DFT results

half-Heusler HfPdSn (F-43m) / DFT (r2SCAN) / theoretical minimum direct band gap: 1.56 eV / theoretical energy gap including spin-orbit interaction: 0.48 eV
Ti6CoAs2 (P-62m) / DFT (r2SCAN) / absolute value of the nuclear quadrupole coupling constant of arsenic: 7.14 MHz / position of the highest-frequency peak in the arsenic NQR spectrum: 3.58 MHz
GaSn (Pm-3m) / DFT (r2SCAN) / volume-normalized absorption cross section of a small nanosphere in water (400–700 nm): 2.7 μm²/μm³ / volume-normalized absorption cross section of a small nanosphere in water (700–1350 nm): 0.92 μm²/μm³
HgZn2PuO6 (P1) / DFT (r2SCAN) / formation energy from the elements: -1.72 eV per atom
La2NiPt6Ge (C2/m) / DFT (r2SCAN) / worst-axis ρ_0λ: 30.0 ×10⁻¹⁶ Ω m²
Sc3Mn2Si3 (Cmcm) / DFT (r2SCAN) / volume: 16.9 Å^3/atom
SrBiO(BO3) (P2_1/c) / DFT (r2SCAN) / oxygen 2p occupation number per atom: 5.0 / centroid of the occupied O 2p PDOS (E_VBM = 0): -2.65 eV
LaRuAl5 (P4/mmm) / DFT (r2SCAN) / volume: 19.5 Å^3/atom
Ti6C2O3N (C2/m) / DFT (r2SCAN) / mean Bader charge on titanium atoms: 1.73 e / mean Bader charge on carbon atoms: -2.06 e / mean Bader charge on oxygen atoms: -1.47 e / mean Bader charge on nitrogen atoms: -1.86 e
BaMn(SO4)2 (C2/m) / r2SCAN+U / mean Bader charge on barium atoms: 1.73 e / mean Bader charge on manganese atoms: 1.66 e / mean Bader charge on sulfur atoms: 4.09 e / mean Bader charge on oxygen atoms: -1.45 e
Pr2CoPtO6 (P2_1/c) / r2SCAN+U / maximum sphere-projected spin moment m_s without 4f moments: 2.55 μB / E(best non-AM order) − E(best AM order): -3.5 meV per magnetic atom
YFe4Al (F-43m) / r2SCAN + spin-orbit coupling / orbital contribution to the Y magnetic moment with spins oriented along the a axis: -0.004 μB / orbital contribution to the Fe magnetic moment with spins oriented along the a axis: 0.040 μB